DFT results

According to r²SCAN with spin–orbit coupling, AgMnSe2 (P3m1) has an orbital moments (spins along c, Mn) of 0.024 μB and an orbital moments (spins along a, Mn) of 0.016 μB.
According to DFT (r2SCAN), BaAl2O4 (barium aluminum oxide) (Ama2) (at 300 K) has a lattice thermal conductivity within one 100 nm grain (a) of 2.8 W/(m K) and a lattice thermal conductivity within one 100 nm grain (c) of 1.4 W/(m K).
At the r²SCAN+U shifted to the HSE06 gap level, Ba5V5O14 (C2/m) shows a computed onset above band gap of 0.05 eV, a direct absorption at 589 nm of 22 per μm and an efficiency of an ideal solar cell 0.5 μm thick by direct absorption of 29.5 %.
According to r²SCAN+U shifted to the HSE06 gap, Li2AgUBr8 (P-1) has a direct absorption at 589 nm of 8.9 per μm.
At the DFT (r2SCAN) level, monoclinic SrAl2O4 (remark: signs depend on the cell's orientation) shows a Pockels coefficient (r43) of 0.16 pm/V.
At the DFT (r2SCAN) level, the 193Ir Mössbauer spectrum of Mg4Ir2B3 (C2/m) shows a quadrupole splitting (Ir) of 5.18 mm/s, a field gradient Vzz (Ir) of 33.4 ×10²¹ V/m² and a field gradient's asymmetry (Ir) of 0.20.
At the DFT (r2SCAN) level, SrIr2O6 (strontium iridium oxide) (P-31m) shows a Neel temperature of 145 K, a mean field temperature of 394 K and a Curie Weiss temperature of 78 K.
At the r²SCAN with HSE06 band edges level, interstitial O in ε-Bi2O3 (remark: further charges may be stable) shows a transition level above valence band (0/-2) of 1.36 eV and a transition level below conduction band (0/-2) of 1.91 eV.
At the DFT (r2SCAN) level, intermetallic Mg8CuAu2 (Immm) shows a field gradient Vzz (Au) of -2.82 ×10²¹ V/m² and a field gradient's asymmetry (Au) of 0.15.
According to DFT (r2SCAN), the 193Ir Mössbauer parameters of intermetallic Sc3Ir (Immm) has a quadrupole splitting (Ir) of -4.43 mm/s, a field gradient Vzz (Ir) of -28.7 ×10²¹ V/m² and a field gradient's asymmetry (Ir) of 0.02.
At the DFT (r2SCAN) level, the 193Ir Mössbauer parameters of CoIrS4 (cobalt iridium sulfide) (P2_1/c) shows a quadrupole splitting (Ir) of -1.04 mm/s, a field gradient Vzz (Ir) of -6.48 ×10²¹ V/m² and a field gradient's asymmetry (Ir) of 0.46.
At the r²SCAN with spin–orbit coupling level, MnPd4Au (C2/m) shows a magnetic anisotropy constant of 0.027 MJ/m³ and a magnetic anisotropy energy of 0.016 meV per magnetic atom.